[DFT-PBEsol] ordered Ga0.75Al0.25P0.75As0.25 in #156 (remark: doubtful): mean electronic relative permittivity = 10.44, long-wavelength refractive index (mean over directions) = 3.231
[optB88-vdW] ordered FeS0.25Te0.75 in #25, biaxially strained by +1% in the (100) plane (remark: doubtful): density of states within about 0.2 eV of the Fermi level = 0.748 states/eV per atom, spin polarisation near the Fermi level = -12.97 %, largest spin moment on one atom = 1.990 μB